## Ag3Mn2Cl8 (No. 12)
r²SCAN+U+rVV10 results
Ag 4d PDOS at EF (states/eV/Ag atom): 0.60
Mn 3d PDOS at EF (states/eV/Mn atom): 0.15
Cl 3p PDOS at EF (states/eV/Cl atom): 0.35

## Mg2Ir2B (No. 65)
r2SCAN meta-GGA results
density of states at the Fermi energy: 0.15 per eV per atom

## Pb2O3 (lead sesquioxide) (No. 31)
r2SCAN meta-GGA results
shortest Pb–O bond length: 2.24 Å

## TiMoCrMn (F-43m)
r2SCAN meta-GGA results
heat of formation: 0.0 eV atom⁻¹

## Sr3Cr2MoO9 (No. 164)
r²SCAN+U results
shortest Mo–O bond length: 1.91 Å
shortest Cr–O bond length: 1.93 Å
shortest Sr–O bond length: 2.64 Å

## TaV3Ru6 (No. 11)
r2SCAN meta-GGA results
average net Bader charge per Ta atom: 1.30 e
average net Bader charge per V atom: 1.16 e
average net Bader charge per Ru atom: -0.80 e

## CaMgCdCl6 (No. 163)
r²SCAN+rVV10 results
E_above_hull: 12 meV atom⁻¹
E_coh: 3.61 eV atom⁻¹
theoretical density: 2.97 g/cc

## SrCoAl6 (No. 123)
r2SCAN meta-GGA results
interband imaginary permittivity ε″ at 3 eV: 17
interband imaginary permittivity ε″ at 5 eV: 6.0

## Y2MnFe2 (No. 59)
r2SCAN meta-GGA results
largest local spin moment inside an integration sphere: 3.52 μB

## Ba5GaRh2O11 (No. 62)
r2SCAN meta-GGA results
VB effective density of states at room temperature: 2.8e+20 cm⁻³
E(VB) − E(VB−1) in the spin channel of the valence-band maximum: 0.00 eV
magnitude of the VBM offset between spin channels: 0.34 eV

## LaFeSi2 (Pnma)
r2SCAN meta-GGA results
average volume of lanthanum atoms by Bader partitioning: 21.2 Å3
average volume of iron atoms by Bader partitioning: 14.2 Å3
average volume of silicon atoms by Bader partitioning: 19.7 Å3

## BiCrOsO6 (No. 163)
r²SCAN+U results
magnetic moment per atom: 0.0 μB per atom

## K2NaVCl6 (No. 225)
r²SCAN+U+rVV10 shifted to the HSE06 gap results
refractive index extrapolated to infinite wavelength: 1.70
electronic dielectric constant: 2.88
refractive index at a wavelength of 589 nm: 1.73
Abbe number: 28
energy at which direct absorption first reaches 1 per micrometre: 3.14 eV
theoretical excess of the optical onset over the energy gap: 0.18 eV

## Ba3Al(BO3)3 (No. 148)
r2SCAN meta-GGA results
band gap pressure coefficient: 76.2 meV/GPa
theoretical dE_g/d ln V: -7.30 eV
theoretical dE_g^dir/d ln V: -7.29 eV
bulk modulus: 95.8 GPa

## Mo5Cr (No. 65)
r2SCAN meta-GGA results
heat of formation: 0.1 eV atom⁻¹

## Pt6CdSn (No. 123)
r2SCAN meta-GGA results
plasma frequency: 4.41 eV
root mean square (RMS) electron velocity on the Fermi surface: 3.96 ×10⁵ m/s
resistivity–mean free path product (ρλ): 11.1 ×10⁻¹⁶ Ω m²
minimum unscreened plasma frequency: 4.21 eV
largest principal value of ωp: 4.50 eV
resistivity scaling figure of merit ρλ for the best axis: 10.8 ×10⁻¹⁶ Ω m²

## NiPd2Cu3 (No. 2)
r2SCAN meta-GGA results
nearest-neighbour Cu–Cu distance: 2.53 Å
shortest Ni–Cu bond length: 2.55 Å
shortest Ni–Pd bond length: 2.58 Å

## CaLa2FeO6 (No. 12)
r²SCAN+U results
theoretical smallest valence-to-conduction band separation at the same k-point: 1.16 eV

## Al2O3 (aluminium oxide) (No. 12)
GW (G0W0@r²SCAN) results
theoretical smallest valence-to-conduction band separation at the same k-point: 8.19 eV
quasiparticle renormalization factor Z at the VBM: 0.81
quasiparticle renormalization factor Z at the CBM: 0.87
experiment: Al2O3 (α, R-3c): band gap = 8.7 eV (single crystal)

## CaY2Rh2 (No. 127)
r2SCAN meta-GGA results
density of states at the Fermi energy: 0.57 per eV per atom

## LaY2Pd (No. 123)
r2SCAN meta-GGA results
reflectance at 450 nm: 58 %
reflectance at 550 nm: 55 %
reflectance at 633 nm: 61 %
reflectance at 650 nm: 61 %

## ZnIn4Ga3 (C2/m)
r2SCAN meta-GGA results
remark: elastically unstable
elastic stiffness C11: 68.2 GPa
elastic stiffness C12: 39.4 GPa
elastic stiffness C13: 41.3 GPa
elastic stiffness C22: 54.2 GPa
elastic stiffness C23: 38.3 GPa
elastic stiffness C33: 53.5 GPa

## Fe2Nb2O7 (No. 12)
r²SCAN+U results
shortest Nb–O bond length: 1.84 Å
shortest Fe–O bond length: 2.08 Å

## TiVMo2O6 (No. 146)
r²SCAN+U results
elastic stiffness C11: 285 GPa
elastic stiffness C12: 149 GPa
elastic stiffness C13: 155 GPa
elastic stiffness C33: 261 GPa
elastic stiffness C44: 101 GPa
elastic stiffness C14: -13.5 GPa